Compound & Space group & Case & Method & Remark & Calculated band gap E$_g$ [eV] & lab value \\
\hline
C$_3$GeSi$_{10}$ & R3m & - & LDA & - & 0.00 & - \\
2H-NbSe$_2$ & - & +3% shear strain between [1-100] and [0001] & HISS & - & 0.00 & unstrained NbSe2 (2H, P63/mmc): band gap 0 eV (a metal, no gap) \\
MgZnAl & Cmcm & - & PBEsol & - & 0.00 & - \\
Mg4Hg2Se2TeS3 & C2 & - & WC & - & 1.13 & - \\
CaAg$_5$Mg & I-4m2 & - & HSE12s & - & 0.00 & - \\
YSc$_4$GaN$_6$ & P-3m1 & - & r2SCAN & - & 0.62 & - \\
LaTiPt$_2$Al & I-4m2 & on the lattice of SrTiPt2Al & HSE06 & - & 0.00 & - \\
Sn$_2$HfSiO$_6$ & R3 & -3% biaxial strain in the (0001) plane & evGW0@r2SCAN & - & 3.09 & - \\
VTe$_2$ & P-3m1 & +2.4% shear strain between [1-100] and [0001] & HISS & - & 0.00 & - \\
Rh$_3$PtAl$_4$ & P4/mmm & - & LAK & - & 0.00 & - \\
Al2Te5 & Cmc21 & +2% biaxial strain in the (001) plane & rVV10 & - & 0.93 & - \\
Ru$_3$Zn & Pmmm & - & HISS & - & 0.00 & - \\
Fe$_8$SbAs$_2$P & Imm2 & - & PBEsol+SOC & - & 0.00 & - \\
Fe$_3$Co$_2$Ni & P2/m & - & PBEsol+DMFT & - & 0.00 & - \\
Cu$_{10}$InSn & C2/m & -0.8% biaxial strain in the (010) plane & r2SCAN+SOC & - & 0.00 & - \\
Pb$_4$SSe$_2$Te & P2/m & +1.6% biaxial strain in the (001) plane & HISS+SOC & doubtful: the gap is so narrow that the bands may be crossed or inverted & 0.10 & - \\
HgGaBr$_4$ & P-1 & - & RS-DDH & - & 4.02 & - \\
HgCd$_2$SSe$_2$ & Cm & - & HSE06 & - & 0.79 & - \\
CrMn$_2$Ni & Fm-3m & +3.6% biaxial strain in the (001) plane, other dimensions held & PBEsol & doubtful & 0.00 & - \\
Mg$_3$Be$_2$CdTe$_6$ & Cm & - & GW (G0W0 from PBEsol) & - & 3.13 & - \\
Ba2Sc2Ag2Te5Se & Amm2 & - & PBEsol & - & 0.30 & - \\
NiAgIn & Imma & - & TM & - & 0.00 & - \\
FrNa2AsS4 & I-42m & - & HSE06 & - & 3.26 & - \\
KLiTe & P-6m2 & - & QSGW & - & 4.10 & - \\